Computed values

Crystal  Space group  Case  Theory  Remark  Result
yttrium monochloride (YCl)  No. 166  two-dimensional (2D) nanosheet, 2 layers  r²SCAN+D3(BJ)  -  vacuum work function 4.6 eV
Sc$_{2}$TaNbO$_{8}$  No. 71  (001) slab, 6.8 Å film  RPBE  -  ionization energy 6.9 eV
CSi$_{5}$  No. 12  -  DFT (PBE)  -  density of electronic states g(E) within roughly 0.4 eV on either side of the Fermi level 0.139 states/eV per atom
ordered Hf$_{0.5}$Zr$_{0.5}$H$_{2}$  No. 12  (010) slab, 5.3 Å film  r²SCAN+rVV10  -  vacuum work function 2.8 eV
In$_{5}$GaSe$_{6}$  No. 8  two-dimensional (2D) nanosheet, 1 layer  PET-MAD-S 1.6+D3(BJ) (machine-learned potential)  -  energy of cleavage 0.3 J/m2
HfZr$_{2}$Ti$_{3}$N$_{6}$  No. 12  -  SevenNet-0 (machine-learned potential)  -  average volume per atom 11 A^3/atom
SrCa$_{6}$Pb  No. 123  neutral native Ca interstitial (Ca$_{\mathrm{i}}$), 32-atom cell  DFT (PBEsol)  -  largest displacement magnitude among host-lattice atoms 0.882 Å
TiSi$_{6}$C$_{7}$  No. 160  -  vdW-DF2  doubtful: it includes the strain energy of another functional's geometry  enthalpy of formation -0.2 eV per atom
HfTiS$_{2}$Se$_{2}$  No. 6  two-dimensional (2D) nanosheet, 1 layer  PBE+D3(BJ)  -  vacuum work function 5.4 eV
VFeSb  No. 216  (110) slab, 6.1 Å film  DFT (PBEsol)  doubtful  surface energy per unit area 2.2 J/m2
tin carbide (SnC)  No. 58  As-for-Sn substitution (As$_{\mathrm{Sn}}$), 25% As  PBE+D3(BJ)  -  density of electronic states g(E) within roughly 0.4 eV on either side of the Fermi level 0.251 states/eV per atom
WRuO$_{4}$  No. 65  -  DFT (PBE)  -  bulk elastic modulus 249 GPa
InAl$_{3}$B$_{2}$As$_{6}$  No. 1  -  DFT (PBE)  -  a 3.869 Å; unit cell dimension b 6.808 Å; cell length c 10.29 Å; density 4.399 g/cm3; nearest-neighbor distance averaged over all atoms 2.267 Å; avg. distance from In to its 4 NNs 2.592 Å
Tl$_{2}$VCS  No. 187  -  DFT (PBEsol)  without LO-TO splitting  top zone-centre optical mode 471 1/cm
Ti$_{2}$CN  No. 59  (010) slab, 8.5 Å film  DFT (r2SCAN)  -  density of electronic states g(E) within roughly 0.2 eV on either side of the Fermi level 0.198 states/eV per atom
Al2InGaP3As  Cm  -  HSE06+D3(BJ)  -  calculated electronic band gap 2.1 eV
MgZn$_{3}$S$_{2}$Se$_{2}$  No. 156  Cu-for-Zn substitution (Cu$_{\mathrm{Zn}}$) (next to 4 Se), 1 in 12  DFT (PBEsol)  -  substitutional energy 1.4 eV
MnP-type palladium monogermanide  -  (010) slab, 3.6 Å film  DFT (r2SCAN)  -  vacuum work function 5.0 eV
ordered Hf$_{0.5}$Ti$_{0.5}$Se$_{2}$  No. 12  -  rVV10  -  enthalpy of formation -1.2 eV per atom
BaSrHfZrO6  F-43m  -  DFT (PBE)  doubtful: the cell and its end members may not have kept one structure  energy of mixing ΔE$_{mix}$ (reference states: BaSrHf$_{2}$O$_{6}$ and BaSrZr$_{2}$O$_{6}$, both in space group Fm$\bar{3}$m) -0.208 meV/atom
ordered Ge$_{1.5}$Si$_{1.5}$N$_{4}$  No. 174  Ce-for-Si substitution (Ce$_{\mathrm{Si}}$), 1 in 6  PBE+D3(BJ)  doubtful: it includes the strain energy of another functional's geometry  substitutional energy 2.2 eV
PtPdCo$_{2}$Si$_{4}$  No. 6  -  LAK  doubtful: it includes the strain energy of another functional's geometry  enthalpy of formation -0.3 eV per atom
Al$_{2}$In$_{2}$BP$_{5}$  No. 8  -  HSE06@PBE  -  calculated electronic band gap 1.5 eV
Si$_{7}$Ge$_{2}$C$_{2}$Sn$_{3}$  No. 8  -  GFN1-xTB (tight binding)  -  average volume per atom 20 A^3/atom